Computed values

* W2SSeTe2 (P3m1, #156): r²SCAN+D3(BJ) unit cell dimension a 3.379 Å, c-axis length 13.46 Å, mass density 9.156 g/cc, average nearest-neighbor distance 2.561 Å, shortest center-to-vertex distance in the Te coordination polyhedron 2.703 Å, distance from tellurium to the furthest atom in its first coordination sphere 2.711 Å